C14H10N4S4 [C2/m]; r²SCAN (remark: doubtful: it includes the strain energy of another functional's geometry); enthalpy of formation: 0.10 eV/atom